First-principles data

| formula | symmetry | case | method | remark | result |
|---|---|---|---|---|---|
| otherwise uncovered (110) surface of InAs | - | reaction H2(g) + Cl* → H* + HCl(g) (exchange with a surface group; the molecule's H atom bonds to the surface group's Cl atom, and the rest of the molecule stays on the surface) at a surface In atom, H on an adjacent As, 1.57 nm² surface cell | HSE06-D3(BJ)//r2SCAN+rVV10 | not checked against measurements; a lower path may exist | activation energy from the adsorbed state 1.70 eV; apparent barrier referenced to separated reactants 1.56 eV; E_b,rev referenced to the adsorbed products 0.59 eV |
| interstitial F in a stack of monoclinic HfO2(010) between TiN(001) electrodes with 7.5 more O per nm² | - | 10.8 Å from the electrode's outer plane at interface 2, in the monoclinic HfO2, 9.4×10¹³ per cm² | LAK | one site in one model; only one void was searched; not checked against measurements | defect formation energy at the electrode Fermi level, referenced to F₂ molecules -2.08 eV |
| hydroxylated monoclinic ZrO2(-111), with 4.5 bridging OH per nm² | - | band of the Hf-Cl stretch of Cl bonded to Hf (one mode per cell) at the reacting site before the step O-H* + O-HfCl3* → (O)2HfCl2* + HCl (earlier: HfCl4 binds at O-H and loses Cl as HCl), 1.3 nm² cell | rev-vdW-DF2 | not checked against measurements; less sure, as it couples to atoms that were held | I_IR per cell (E ⊥ surface) 11 km/mol |
| the transition state for diffusion of F into the Ni-terminated δ-Ni2Si(100) surface | - | axes b < a < c, the most weakly bound atom of an adsorbed layer of 5.7 F atoms/nm² (3 per cell), with the others left on the surface, between its most stable site on the surface and that up to 2.15 Å deep | rev-vdW-DF2 | the saddle leads to a state with another adatom moved | max. host atom displacement (combined effect of all F in the cell) 1.43 Å; elastic energy stored in the cell's host lattice by all its fluorine atoms 1.50 eV |
| zinc-blende AlAs | F-43m, #216 | interstitial H atom (Hᵢ), overall spin moment 0 μB when the defect charge is +1, 1 μB when it is 0 | DD-r2SCAN | one charge is never the lowest (negative U); such values missed their lab check | Franck–Condon relaxation energy in charge state +1 after a vertical transition from charge state 0 1.76 eV; Franck–Condon relaxation energy in charge state 0 after a vertical transition from charge state +1 0.48 eV |
| cation-codoped polar orthorhombic ZrO₂ containing Sr (6.25% of cation sites) and W (6.25% of cation sites) | - | σ = 0, Zr₂₈Sr₂W₂O₆₄ SQS (one configuration), homogeneous P reversal through Pbcm, O anions traversing the metal planes | PBEsol | the same calculation in r2SCAN+rVV10 missed its lab check; real films switch at far lower fields | E_c (intrinsic, max. path slope, forward) 14.8 MV/cm; theoretical intrinsic coercivity from the steepest slope of the polarization-reversal path, backward 14.6 MV/cm |
| β-Si₃N₄(0001) with 6.0 NH₂/nm² and 6.0 NH/nm² | - | band of the Si-C stretch of CH3 bonded to Si (the lower in wavenumber of 2 such; one mode per cell) at the reacting site after the step N-H* + SiMe2(NMe2)2 → N-SiMe(NMe2)2* + CH4, 1.5 nm² surface cell | r2SCAN+rVV10 | such values missed their lab check in r2SCAN+rVV10; the product may have lower forms | vibrational frequency in the harmonic approximation 711 cm-1 |
| Mo3Si | Pm-3n | Zr migration by the vacancy mechanism, on Mo's site, paired with a vacancy of Mo, rich limits set by the pure elements or spontaneous vacancies, ignoring other compounds | RPBE on r2SCAN geometries | the same calculation in r2SCAN missed its lab check; diffusion in real samples may be far faster | activation energy for diffusion including vacancy formation in the molybdenum-rich limit 4.83 eV; activation energy for diffusion including vacancy formation in the silicon-rich limit 4.42 eV |
| Ni₂Al₃ | P-3m1, #164 | interstitial B (Bᵢ) diffusion, at the energy minimum B displaces one Ni atom and sits on its lattice site | r2SCAN+rVV10 on rescaled r2SCAN geometries | not checked against measurements; the lowest interstitial has a host atom off its site, which may take a high barrier to reach; in the undisturbed crystal it would dissolve less, bind to vacancies more strongly and perhaps move faster; reaching this path from the most stable site may cost more | E_m in the (001) plane (w/o ZPE) 0.93 eV; ZPE-corrected (001) in-plane migration barrier (ZPE from r2SCAN) 0.93 eV |
| W | Im-3m, #229 | ordered substitutional alloy with Ta occupying 1/16 of the W sites, W₁₅Ta (Pm-3m), neutral cell, [100] uniaxial tension with lateral and shear stresses relaxed | RPBE | not checked against measurements; earlier instabilities weren't tested | ideal tensile strength σ_ideal at the first Cauchy stress maximum 27.8 GPa; engineering strain at the peak of the tensile stress–strain curve 15 % |
| the gas-phase reaction Sr(NEt2)2 → SrH(NEt2) + EtN=CHMe | - | - | transition-state theory on r2SCAN-D4//PBE0-D3(BJ) | not checked against measurements; the saddle lies below the separated products | log10 of the high-pressure-limit unimolecular rate constant k∞ in s⁻¹ at 200 °C 2.4 |
| Al(CH₃CH(CH₂)CH₃)2I adsorbate on the Al-terminated ZrAl₃(110) surface (D0₂₃ structure) | - | - | optB88-vdW//rev-vdW-DF2 | the same calculation in rev-vdW-DF2 missed its lab check; some starts fell apart, so it may be short-lived | E_ad (negative = bound) -1.66 eV; E_form using solid Al and CH₄, HI and H₂ gases as references 2.23 eV |
| the reactant complex of the gas-phase ligand exchange Ta((CH3)3CN)(N(CH3)2)3 + BH3 → TaH((CH3)3CN)(N(CH3)2)2 + BH2N(CH3)2 | - | singlet | PW6B95-D3(BJ)//ωB97X-D3(BJ) | not checked against measurements | enthalpy change from the free reactants at 298 K -175.3 kJ mol⁻¹ |
| RuSi | Pm-3m | under a constant hydrostatic pressure of 8 GPa, in tension along [100], other stresses relaxed, stress and strain counted from the hydrostatic state | r2SCAN | - | ΔV/V_0 at 1% tensile strain 0.6 %; ΔV/V_0 at 2.5% tensile strain 1.4 %; ΔV/V_0 at 5% tensile strain 2.8 %; ΔV/V_0 at 7.5% tensile strain 3.9 %; ΔV/V_0 at 8.8% tensile strain 4.3 % |
| the aqueous cleavage of the Si-O bond of Si(OH)3-OSi(OH)2F (a cluster model of SiO2) by acid hydrolysis with H3O⁺ | - | 3 further explicit waters, etchant at 1 mol/L, an alternative to the lowest path found, associative path | PBE0-D3(BJ)/SMD//B3LYP-D4 | this method missed its lab check; probably too high, as the hydronium must stay beside the bond | maximum Gibbs energy rise from the reactants or any minimum to a later transition state at 25 °C 100.4 kJ mol⁻¹ |
| H-transfer step from adsorbed CH₂C(O)CHCHCHCH to the Pt(111) surface, CH₂C(O)CHCHCHCH* → CH₂C(O)CHCHCHC* + H* | - | - | r2SCAN+rVV10//rev-vdW-DF2 | not checked against measurements | reaction energy at infinite separation of the adsorbed species -0.12 eV |
| gaseous NbPhF4 | - | name: tetrafluoro(phenyl)niobium | binary-encounter-Bethe (BEB) theory on Hartree-Fock orbitals with an ωB97M-V threshold | not checked against measurements | total ionization cross section at an incident electron energy of 70 eV 17.6 Å²; total ionization cross section at an incident electron energy of 100 eV 18.1 Å²; total ionization cross section at an incident electron energy of 200 eV 15.5 Å²; total ionization cross section at an incident electron energy of 500 eV 9.72 Å²; total ionization cross section at an incident electron energy of 1000 eV 6.07 Å² |
| c-In₂O₃ | - | Mo–vacancy complex (Mo(In)–v(In)), charge +1, spin 1/2, on the In site with 6 O at a mean 2.18 Å and the In site with 6 O at a mean 2.19 Å, about C1 symmetry, nucleus: In with 6 O at 2.15 to 2.20 Å, 4.51 Å from the atom with the most spin | HSE06 | this charge is never the stable one; the isotropic part lacks core polarization | ¹¹⁵In HFC tensor principal value closest to zero -18.9 MHz; indium-115 hyperfine tensor eigenvalue with the second-largest absolute value -22.0 MHz; largest-magnitude principal value of the ¹¹⁵In hyperfine tensor -22.3 MHz |
| one Cl atom on free-standing graphene with a divacancy | - | - | r2SCAN+rVV10 | bonds of the sheet break open | ZPE correction to the penetration barrier, from the adsorbed state 0.02 eV |
| wurtzite GaN | P6₃mc, #186 | Au dopant on a Ga site (Au(Ga)), charge 0, spin 1, about Cs symmetry, nucleus: N with 3 Ga at 1.93 to 1.95 Å and 1 Au at 2.20 Å, 2.2 Å from the atom with the most spin, mean of 2 alike | r2SCAN on HSE06 geometries | the ground state is unsure | quadrupolar coupling constant C_Q for nitrogen-14 2.47 MHz; net unpaired spin inside the atomic Voronoi polyhedron 0.391 electrons |
| a single Ge adatom on Ag(100) | - | - | PBEsol | not checked against measurements | E_ad, free-atom reference (negative for exothermic adsorption) -3.996 eV |
| bare (100)-oriented copper surface | - | ordered monolayer of the thiol C6H5F9S (R-SH → RS* + ½ H2, R = 1H,1H,2H,2H-perfluorohexyl), 1-molecule cell, 2.25 molecules/nm² | r2SCAN+rVV10 on rev-vdW-DF2 geometries | not checked against measurements | work function of the unfunctionalized surface 4.65 eV |
| bare (0001)-oriented ruthenium surface | - | C atom (bonded to H, 2 C and Hf; one of 5 alike) of intact adsorbed HfCp2Cl2, at a coverage of 0.99/nm² | PBEsol ΔSCF on r2SCAN+rVV10 geometries | not checked against measurements; partly dissociated, with a bond stretched by over 18% | core-level C 1s binding-energy shift (relative to C bonded to H, 2 C and Hf in gaseous HfCp2Cl2, after adding the adsorbate-free surface's work function) -0.99 eV |
| MgO | Fm-3m, #225 | Al–B complex (Al(Mg)–B(Mg)), charge +1, Cs symmetry, local vibrational mode: the 3rd highest of 3 | RPBE at r2SCAN's lattice | its lab check passed, but had no case like this | vibrational frequency in the harmonic approximation 766 cm-1 |
| gas-phase reaction Cr(iPr-amd)3 → Cr(iPr-amd)2 + iPr-amd | - | iPr-amd: N,N'-diisopropylacetamidinato | a collision-limit estimate on r2SCAN-D4//PBE0-D3(BJ) | not checked against measurements | log10 of the upper limit to the high-pressure-limit rate constant (s⁻¹) at 400 °C -0.8 |
| Ta-substituted cubic SrTiO₃ (Pm-3m) ([Ta] = 2.1×10²¹ cm⁻³, 12.5% of Ti sites) | - | periodic charge-neutral doping, pristine r2SCAN lattice constants, SOC not included | r2SCAN | the same calculation in HSE06 missed its lab check; forms that distort the whole host were lower | calculated bandgap shift of the undoped host with the same number of added electrons and a uniform compensating background 0.177 eV; optical mass of the pristine host at the same free-electron density with compensating jellium 0.790 m₀; bare plasma energy of the jellium-doped host at the same electron density 1.91 eV |
| surface step BH₂OC(CH₃)(CHC(CH₃)(O))* → BHOC(CH₃)(CHC(CH₃)(O))* + H* on the Rh(211) surface | - | - | harmonic transition-state theory on RPBE//rev-vdW-DF2 | a lower, chelated state may have been missed | log10 k_fwd (s⁻¹) at 200 °C 10.7; log10 k_fwd (s⁻¹) at 300 °C 11.1; log10 k_fwd (s⁻¹) at 400 °C 11.4 |
| amorphous indium gallium zinc oxide with an atomic ratio of In:Ga:Zn = 4:1:1 | - | O atom (bonded to 4 In; 2.77 Å from the defect) at interstitial H (charge -1; as a hydroxyl; nearest metals In at 2.5 Å, In at 2.7 Å, In at 2.8 Å, In at 3.2 Å and In at 3.3 Å) | LAK on r2SCAN geometries | such values missed their lab check; a learned potential made the glass; metals trap two of the electrons, and in HSE06 such forms are almost never as stable as charge +1; includes a lasting rearrangement of the glass | ¹⁷O quadrupolar coupling constant C_Q 2.83 MHz |
| rutile (TiO₂) | - | Mg–vacancy complex (Mg(Ti)–v(O)), charge -1, spin 1/2, about C1 symmetry, nucleus: Ti with 6 O at 1.92 to 2.00 Å, 3.58 Å from the atom with the most spin, mean of 2 alike | PBEsol on HSE06 geometries | hardly checked against measurements for such a metal; much of the isotropic part may be the PAW potential's error; the orbital term is left out, and may be large | isotropic part of the ⁴⁷Ti hyperfine tensor -0.17 MHz |
| Ga-site vacancy close to the Al₂O₃/In₀.₅Ga₀.₅As(001) interface (As-terminated substrate) | - | depth 8.3 Å into In₀.₅Ga₀.₅As from interface 1 (top As-terminated In₀.₅Ga₀.₅As(001)/Al₂O₃ interface), bonded to 4 As | HSE06 | one site in one model; a broken-symmetry spin state | M_tot (spin) for charge state -1 0.00 μ_B; shortest As···As separation across the vacancy, charge state -1 3.46 Å; largest Hirshfeld atomic magnetic moment, on As, in charge state -1 0.50 μ_B |
| Ca-W co-doped m-HfO₂ (P21/c), 3.12 cat% Ca and 3.12 cat% W | - | fully relaxed Hf₃₀CaWO₆₄ supercell, one special quasi-random structure | PBEsol | - | tr(ε^S)/3 (static, relative) 18.9; smallest principal component of the clamped static dielectric tensor 15.4; middle principal static relative permittivity at fixed strain 19.6; greatest principal value of the static relative permittivity tensor at zero strain change 21.6 |
| zinc-blende GaAs | F-43m, #216 | O–S complex (O(As)–S(As)), charge +1, spin 1/2, about Cs symmetry, nucleus: Ga with 4 As at 2.45 Å, 4.08 Å from the atom with the most spin, mean of 2 alike | r2SCAN on HSE06 geometries | this charge is never the stable one | net unpaired spin inside the atomic Voronoi polyhedron 0.024 electrons |